amorphous 46.2SnO$_{2}$–15.6In$_{2}$O$_{3}$–30.1ZrO$_{2}$–8.1WO$_{3}$ (mol%) by r2SCAN+rVV10 (remark: a learned potential made the glass) → density 6.421 g/cm³, Young's modulus 119 GPa, mean coordination of the cations 6.00, mean bond length 2.101 Å, formation energy -2.30 eV/atom
amorphous 42.9La$_{2}$O$_{3}$–47.1WO$_{3}$–10TeO$_{2}$ (mol%) by r2SCAN+rVV10 (remark: a learned potential made the glass) → density 6.224 g/cm³, Young's modulus 55.5 GPa, mean coordination of the cations 6.31, mean bond length 2.310 Å, formation energy -3.04 eV/atom
amorphous 92Al$_{2}$O$_{3}$–8Y$_{2}$O$_{3}$ (mol%) by DFT-r2SCAN (remark: a learned potential made the glass) → static dielectric constant 9.42
amorphous 67.5ZnO–32.5Ga$_{2}$O$_{3}$ (mol%) by r2SCAN+rVV10 (remark: a learned potential made the glass) → density 5.315 g/cm³, Young's modulus 92.6 GPa, mean coordination of the cations 4.31, mean bond length 1.929 Å, formation energy -1.80 eV/atom